r2SCAN predicts that orthorhombic LaSbS3 (space group Pna2_1) has a bulk modulus B of 43 GPa.

r2SCAN+rVV10 predicts that Sr5Au2Bi5 (space group C2/m) has a bulk modulus B of 40 GPa.

r2SCAN gives hexagonal Ti5Ge3 (space group P6_3/mcm) a bulk modulus B of 139 GPa.

r2SCAN gives orthorhombic BaMn3O6 (space group Pnma) a bulk modulus B of 98 GPa.

r2SCAN predicts that monoclinic LaZr5N4 (space group C2/m) has a bulk modulus B of 165 GPa.

r2SCAN+U predicts that triclinic Co8ScO4(PO4)3F4 (space group P1) has a bulk modulus B of 106 GPa.

r2SCAN+rVV10 gives orthorhombic CaMgPd (space group Pnma) a bulk modulus B of 56 GPa.

r2SCAN gives monoclinic ZnZrNb2O8 (space group P2) a bulk modulus B of 166 GPa.